Calculated properties

Compound, Case, Theory, Remark, Result
polar Pca2₁ phase of Hf0.5Zr0.5O2 with 6.25 cat.% Ti, "clamped to the polar phase's (001) plane at 0% biaxial strain, in its own lowest orientation, one quasi-random Hf15Zr15Ti2O64 cell", r2SCAN+rVV10, -, volume per cation site 33.21 Å3; mean biaxial stress (tension positive) 0.0 GPa
"Te–Lu pair (neutral atoms, isolated)", "lowest electronic state found, spin-unrestricted", scalar-relativistic r2SCAN, -, ⟨S²⟩ at 1.5 Å 0.91; ⟨S²⟩ at 1.6 Å 0.75; ⟨S²⟩ at 1.8 Å 0.76; ⟨S²⟩ at 2 Å 0.75; ⟨S²⟩ at 2.2 Å 0.75; ⟨S²⟩ at 2.4 Å 0.75
wurtzite AlN with Y on 8.33% of the cation sites, "stress-free, one quasi-random Al44Y4N48 cell, uniform polarization reversal through the layered hexagonal structure", DFT-r2SCAN, not checked against measurements, energy barrier for polarization reversal 226.4 meV per formula unit; total energy change on polarization reversal with the dopant configuration frozen 0.6 meV per formula unit
V_O + 2 N (replacing 2 O beside the vacancy) near the a-InGaZnO4/a-SiO2 interface (model no. 2), 3.2 Å into the amorphous InGaZnO4 from interface 1, DFT-HSE06, one site in one model, "spin-only total magnetic moment of the supercell, charge state +1 1 Bohr magnetons; Hirshfeld spin population of the most spin-polarized atom, N, charge state +1 0.75 Bohr magnetons"